Computed values

Zr23S32 in No. 1
functional: r²SCAN
density: 4.65 g/cm³
energy above competing phases: 58 meV/atom
cohesive energy: 5.91 eV/atom
states at Fermi level: 0.29 per eV per atom